compound & system & method & remark & result \\
\hline
bare a-InGaZnO4 & N atom (in C8H24N4Ta; bonded to 2 C and Ta, and to Ga of the surface) of the adsorbed product of the step Ta(NMe2)5 → Ta(NMe2)4* + NMe2*, surface coverage 0.86 nm⁻² & r2SCAN ΔSCF on r2SCAN+rVV10 geometries & not checked against measurements; one small patch, and a learned potential made the glass; the product may have lower forms & core-level N 1s binding-energy shift (relative to N bonded to 2 C and Ta in gaseous Ta(NMe2)5, the mean over its unlike such atoms) 1.47 eV; initial-state part of the N 1s shift (relative to N bonded to 2 C and Ta in gaseous Ta(NMe2)5, the mean over its unlike such atoms) 2.45 eV; final-state (screening) part of the N 1s shift (relative to N bonded to 2 C and Ta in gaseous Ta(NMe2)5, the mean over its unlike such atoms) -0.98 eV \\
α-cristobalite SiO2 (101) with silanol number α_OH = 4.9 nm⁻² (single silanols) & C atom (in C6H18HfMgN3O; bonded to 3 H and N; one of 6 alike) of the adsorbed product of the step Mg-O-H* + Hf(NMe2)4 → Mg-O-Hf(NMe2)3* + HNMe2 (earlier: MgCp2 binds at O-H and loses Cp as CpH, then H2O replaces the grafted group's Cp with OH, releasing CpH), surface coverage 0.61 nm⁻² & r2SCAN ΔSCF on r2SCAN+rVV10 geometries & not checked against measurements; the product may have lower forms & core-level C 1s binding-energy shift (relative to C bonded to 3 H and N in gaseous Hf(NMe2)4) 0.45 eV; initial-state part of the C 1s shift (relative to C bonded to 3 H and N in gaseous Hf(NMe2)4) 0.81 eV; final-state (screening) part of the C 1s shift (relative to C bonded to 3 H and N in gaseous Hf(NMe2)4) -0.36 eV \\